DFT results

We ran r²SCAN on Ba5Re3O15F (P63cm, no. 185) and found that its Pugh's ratio B/G is 2.62, its longitudinal wave speed c_L is 3.89 km s⁻¹, its transverse elastic wave velocity v_t is 1.95 km s⁻¹, its v_m is 2.19 km s⁻¹, its Debye temperature T_D is 255 K and its minimal lattice thermal conductivity (k_min) is 0.66 W/(m·K).

We ran r²SCAN on the La-In compound La5In (P-62m, no. 189) and found that its formation enthalpy is -0.21 eV atom⁻¹.

When the Sr-Cu-Ag compound SrCu4Ag (Cmmm, no. 65) is calculated with r²SCAN, the volume is 16.8 Å³ per atom.

We ran r²SCAN on Ca7Si3N2 (P2/m, no. 10) and found that its absorptive part ε_2 of the interband dielectric function averaged from 800 to 2500 nm is 5.1.